B3LYP-D4/C-PCM with no outer waters run on aqueous [PbF4]²⁻, seesaw, singlet finished: minimum Pb–F bond length = 2.257 Å, largest lead–fluorine bond distance = 2.413 Å